At the r2SCAN+rVV10 level, one H2O molecule in amorphous SiBCN with 8% H (modelled as Si28B24N54C8H10) (at one cell's lowest site, centred 2.28 Å from the nearest atom of the undisturbed glass, closest contact O to Si 2.20 Å, at rest) (remark: the glass is a bond-switching model; for the intact gas, which may also react with the glass) shows a QTAIM charge of the molecule of 0.01 e, a greatest distance between bonded atoms of the molecule of 0.974 Å, a max. atomic displ. (host atoms) of 0.16 Å and a ΔE_strain of the amorphous host of 0.28 eV.
At the r2SCAN+rVV10 level, one H2 molecule in amorphous SiO2 structure of typical density obtained via bond-switching moves (single-cell bottleneck in a ring containing 9 silicon and 9 oxygen atoms, center-to-nearest-atom distance 2.13 Å in the pristine glass, closest approach 2.24 Å between H and O, evaluated at the transition state) (remark: the glass is a bond-switching model) shows a QTAIM charge of the molecule of 0.01 e, a bond distance within the molecule of 0.738 Å, a max. atomic displ. (host atoms) of 0.29 Å and a ΔE_strain of the amorphous host of 0.15 eV.
At the r2SCAN+rVV10 level, one NH3 molecule in porous OSG (SiCOH) with CH3/Si = 2/3 (Si27C18O45H54 cell) (energetically preferred site in one glass model, centered 2.56 Å from the nearest atom of the unperturbed network, closest approach H–O at 2.30 Å, guest at rest) (remark: the glass is a bond-switching model) shows a QTAIM charge of the molecule of 0.01 e, a greatest distance between bonded atoms of the molecule of 1.021 Å, a max. atomic displ. (host atoms) of 0.33 Å and a ΔE_strain of the amorphous host of 0.03 eV.
According to r2SCAN+rVV10, one NO molecule in Si40C44H60 model of a-SiC:H at 42 at% H (saddle point at a single cell's diffusion bottleneck, whose center is 1.58 Å from the closest atom of the guest-free glass, closest contact d(N–H) = 1.41 Å) (remark: the glass is a bond-switching model; the search can miss sites where the gas takes an electron or reacts; for the intact gas, which may also react with the glass; what the saddle joins is unconfirmed; the gas is partly an ion, which semilocal DFT favours; the top is approximate, as no saddle converged) has a QTAIM charge of the molecule of -0.34 e, a fraction of the free-molecule spin retained on the molecule of 0.99, a bond distance within the molecule of 1.202 Å, a max. atomic displ. (host atoms) of 1.29 Å and a ΔE_strain of the amorphous host of 0.39 eV.
According to r2SCAN+rVV10, one triplet O2 molecule in hydrogen-free a-SiOC containing 9 at.% carbon (Si42C10O64 cell) (solute at rest in its lowest-energy site in one amorphous cell, centred 3.08 Å from the nearest atom of the solute-free host, minimum solute–host separation r(O–O) = 3.02 Å) (remark: the glass is a bond-switching model; the search can miss sites where the gas takes an electron or reacts) has a QTAIM charge of the molecule of -0.02 e, a fraction of the free-molecule spin retained on the molecule of 0.99, a bond distance within the molecule of 1.224 Å, a max. atomic displ. (host atoms) of 0.01 Å and a ΔE_strain of the amorphous host of 0.00 eV.
At the r2SCAN+rVV10 level, one HCl molecule in glassy phosphosilicate network of composition Si32P4O74 with 0.125 P atoms per Si (TS geometry, bottleneck site of one supercell, within a ring formed by 9 Si, 1 P and 10 O atoms, centred 2.23 Å from the closest atom of the undistorted network, shortest contact H···O = 2.14 Å) (remark: the glass is a bond-switching model; for the intact gas, which may also react with the glass) shows a QTAIM charge of the molecule of 0.01 e, a bond distance within the molecule of 1.284 Å, a max. atomic displ. (host atoms) of 0.70 Å and a ΔE_strain of the amorphous host of 0.71 eV.
At the r2SCAN+rVV10 level, one NH3 molecule in hydrogenated amorphous silicon carbon nitride (SiCN:H) with 21 at.% H (model composition Si46N32C26H28) (TS, bottleneck of a single cell, ring of 7 Si + 5 C + 2 N, center 1.05 Å from nearest unperturbed host atom, min. contact H–H 1.61 Å) (remark: the glass is a bond-switching model; for the intact gas, which may also react with the glass; one of the path's saddles is unconfirmed, so the barrier may be too low; a lower path may be missing) shows a QTAIM charge of the molecule of -0.05 e, a greatest distance between bonded atoms of the molecule of 1.018 Å, a max. atomic displ. (host atoms) of 1.34 Å and a ΔE_strain of the amorphous host of 1.34 eV.
At the r2SCAN+rVV10 level, one N2 molecule in low-k organosilicate glass (SiCOH) with a 1:1 CH3:Si ratio (Si22C22O33H66 supercell) (saddle point at a single cell's diffusion bottleneck, whose center is 1.95 Å from the closest atom of the guest-free glass, closest contact d(N–H) = 2.54 Å) (remark: the glass is a bond-switching model; the top is approximate, as no saddle converged) shows a QTAIM charge of the molecule of -0.01 e, a bond distance within the molecule of 1.112 Å, a max. atomic displ. (host atoms) of 1.25 Å and a ΔE_strain of the amorphous host of 0.17 eV.
According to r2SCAN+rVV10, one H2 molecule in OSG (SiCOH) with one methyl group per three Si atoms (modeled as Si30C10O55H30) (bottleneck of one cell, centre to nearest atom in the undisturbed glass: 2.11 Å, closest contact: H–H 2.25 Å, transition state) (remark: the glass is a bond-switching model; the top is approximate, as no saddle converged) has a QTAIM charge of the molecule of 0.00 e, a bond distance within the molecule of 0.740 Å, a max. atomic displ. (host atoms) of 0.47 Å and a ΔE_strain of the amorphous host of 0.07 eV.
According to r2SCAN+rVV10, one HCl molecule in OSG network (SiCOH) of composition Si32C16O48H32 whose bridging units are 25% CH2 (energetically preferred site in one glass model, centered 3.13 Å from the nearest atom of the unperturbed network, closest approach H–O at 1.82 Å, guest at rest) (remark: the glass is a bond-switching model) has a QTAIM charge of the molecule of -0.04 e, a bond distance within the molecule of 1.307 Å, a max. atomic displ. (host atoms) of 0.04 Å and a ΔE_strain of the amorphous host of 0.03 eV.
At the r2SCAN+rVV10 level, one CH4 molecule in a-Si4O5N2 (energetically preferred site in one glass model, centered 2.84 Å from the nearest atom of the unperturbed network, closest approach H–O at 2.54 Å, guest at rest) (remark: a learned potential made the glass) shows a QTAIM charge of the molecule of 0.00 e, a greatest distance between bonded atoms of the molecule of 1.090 Å, a max. atomic displ. (host atoms) of 0.12 Å and a ΔE_strain of the amorphous host of 0.05 eV.
At the r2SCAN+rVV10 level, one CO2 molecule in BPSG (Si28B6P4O75 model, Si:B:P = 14:3:2) (energetically preferred site in one glass model, centered 2.8 Å from the nearest atom of the unperturbed network, closest approach C–O at 2.82 Å, guest at rest) (remark: the glass is a bond-switching model) shows a QTAIM charge of the molecule of -0.02 e, a greatest distance between bonded atoms of the molecule of 1.170 Å, a max. atomic displ. (host atoms) of 0.10 Å and a ΔE_strain of the amorphous host of 0.02 eV.
According to r2SCAN+rVV10, one H2 molecule in Si36O75H6 model of amorphous SiO2 with a 1:6 OH-to-Si ratio (at one cell's bottleneck, in a ring of 9 Si and 9 O atoms, centred 1.75 Å from the nearest atom of the undisturbed glass, closest contact H to H 2.06 Å, at the transition state) (remark: the glass is a bond-switching model) has a QTAIM charge of the molecule of 0.01 e, a bond distance within the molecule of 0.740 Å, a max. atomic displ. (host atoms) of 0.49 Å and a ΔE_strain of the amorphous host of 0.11 eV.
At the r2SCAN+rVV10 level, one CH4 molecule in hydrogenated amorphous silicon, with 10% H (modelled as H12Si108) (at one cell's bottleneck, centred 1 Å from the nearest atom of the undisturbed glass, closest contact H to Si 2.10 Å, at the transition state) (remark: a learned potential made the glass; bonds of the glass change; what the saddle joins is unconfirmed; the barrier is only a lower bound for its path; one of the path's saddles is unconfirmed, so the barrier may be too low; a lower path may be missing) shows a QTAIM charge of the molecule of -0.19 e, a greatest distance between bonded atoms of the molecule of 1.168 Å, a max. atomic displ. (host atoms) of 3.57 Å, a ΔE_strain of the amorphous host of 3.84 eV and a residual E_strain (gas removed) of 0.20 eV.
According to r2SCAN+rVV10, one N2 molecule in hydrogenated amorphous silicon nitride (SiN:H) with 20% H (modelled as Si44N62H26) (at one cell's lowest site, centred 2.13 Å from the nearest atom of the undisturbed glass, closest contact N to H 2.11 Å, at rest) (remark: the glass is a bond-switching model; for the intact gas, which may also react with the glass) has a QTAIM charge of the molecule of -0.06 e, a bond distance within the molecule of 1.113 Å, a max. atomic displ. (host atoms) of 0.27 Å and a ΔE_strain of the amorphous host of 0.14 eV.
At the r2SCAN+rVV10 level, one CO molecule in amorphous SiOCN containing 11 atomic percent hydrogen (modeled as Si40O40N18C10H14) (at one cell's bottleneck, in a ring of 9 Si, 2 C, 4 N and 3 O atoms, centred 1.94 Å from the nearest atom of the undisturbed glass, closest contact C to H 2.32 Å, at the transition state) (remark: the glass is a bond-switching model; for the intact gas, which may also react with the glass) shows a QTAIM charge of the molecule of -0.07 e, a bond distance within the molecule of 1.143 Å, a max. atomic displ. (host atoms) of 1.38 Å and a ΔE_strain of the amorphous host of 0.47 eV.
At the r2SCAN+rVV10 level, one H2 molecule in amorphous Ga2O3 (at one cell's bottleneck, in a ring of 4 Ga and 4 O atoms, centred 1.98 Å from the nearest atom of the undisturbed glass, closest contact H to O 1.89 Å, at the transition state) (remark: a learned potential made the glass; for the intact gas, which may also react with the glass) shows a QTAIM charge of the molecule of -0.01 e, a bond distance within the molecule of 0.742 Å, a max. atomic displ. (host atoms) of 0.24 Å and a ΔE_strain of the amorphous host of 0.29 eV.
At the r2SCAN+rVV10 level, one H2O molecule in amorphous Si2N2O (at one cell's lowest site, centred 2.05 Å from the nearest atom of the undisturbed glass, closest contact O to Si 1.91 Å, at rest) (remark: a learned potential made the glass; for the intact gas, which may also react with the glass) shows a QTAIM charge of the molecule of 0.00 e, a greatest distance between bonded atoms of the molecule of 0.983 Å, a max. atomic displ. (host atoms) of 0.36 Å and a ΔE_strain of the amorphous host of 1.25 eV.
At the r2SCAN+rVV10 level, one H2O molecule in amorphous TiO2 (at one cell's bottleneck, in a ring of 5 Ti and 5 O atoms, centred 1.6 Å from the nearest atom of the undisturbed glass, closest contact H to O 1.48 Å, at the transition state) (remark: a learned potential made the glass; bonds of the glass change; for the intact gas, which may also react with the glass; a lower path may be missing) shows a QTAIM charge of the molecule of 0.01 e, a greatest distance between bonded atoms of the molecule of 1.000 Å, a max. atomic displ. (host atoms) of 1.13 Å and a ΔE_strain of the amorphous host of 2.28 eV.
At the r2SCAN+rVV10 level, one NO molecule in fluorosilicate glass (SiOF) with 7 atomic percent fluorine (model composition Si36F8O68) (saddle point at a single cell's diffusion bottleneck, whose center is 2.49 Å from the closest atom of the guest-free glass, closest contact d(N–F) = 2.58 Å) (remark: the glass is a bond-switching model; the search can miss sites where the gas takes an electron or reacts) shows a QTAIM charge of the molecule of 0.00 e, a fraction of the free-molecule spin retained on the molecule of 0.97, a bond distance within the molecule of 1.166 Å, a max. atomic displ. (host atoms) of 0.62 Å and a ΔE_strain of the amorphous host of 0.10 eV.
At the r2SCAN+rVV10 level, one NH3 molecule in hydrogenated amorphous carbon (a-C:H, 36 at.% H, C96H54 cell) (at one cell's bottleneck, in a ring of 21 C atoms, centred 1.25 Å from the nearest atom of the undisturbed glass, closest contact H to H 1.65 Å, at the transition state) (remark: the glass is a bond-switching model; for the intact gas, which may also react with the glass) shows a QTAIM charge of the molecule of 0.00 e, a greatest distance between bonded atoms of the molecule of 1.018 Å, a max. atomic displ. (host atoms) of 0.86 Å and a ΔE_strain of the amorphous host of 0.74 eV.
According to r2SCAN+rVV10, one HCl molecule in hydrogenated amorphous silicon carbon nitride (SiCN:H) with 39 at.% H (model composition Si36N22C28H54) (energetically preferred site in one glass model, centered 2.7 Å from the nearest atom of the unperturbed network, closest approach H–N at 1.66 Å, guest at rest) (remark: the glass is a bond-switching model; for the intact gas, which may also react with the glass) has a QTAIM charge of the molecule of -0.09 e, a bond distance within the molecule of 1.371 Å, a max. atomic displ. (host atoms) of 0.09 Å and a ΔE_strain of the amorphous host of 0.06 eV.
According to r2SCAN+rVV10, one H2 molecule in a-GeS2 (saddle point at a single cell's diffusion bottleneck, whose center is 2.27 Å from the closest atom of the guest-free glass, closest contact d(H–S) = 2.56 Å) (remark: a learned potential made the glass; the top is approximate, as no saddle converged) has a QTAIM charge of the molecule of -0.02 e, a bond distance within the molecule of 0.745 Å, a max. atomic displ. (host atoms) of 0.63 Å and a ΔE_strain of the amorphous host of 0.18 eV.